DFT results

| formula | symmetry | case | theory | result |
|---|---|---|---|---|
| TiRuFeAl | I-4m2 | - | r2SCAN meta-GGA | volume 13 Å³ per atom |
| YPt2Cu3 | Imm2 | - | HSE06 hybrid DFT | volume 16 Å³ per atom |
| YBS3 | C2/m | +1.5% equibiaxial strain in (001) | r2SCAN meta-GGA | energy relative to the unstrained cell 3.535 meV/atom; mean in-plane stress, positive in tension 2.060 GPa |
| MgCdSn2P4 | I-4 | - | DFT (PBEsol) | lowest optical phonon at the zone centre (negative if imaginary) 66.17 cm⁻¹ |